According to r²SCAN, orthorhombic LHO (No. 40) has an E$_{form}$ of -3.79 eV atom⁻¹.

According to r²SCAN, Heusler Co$_{2}$TiSi(110) has a workfunction of 4.37 eV.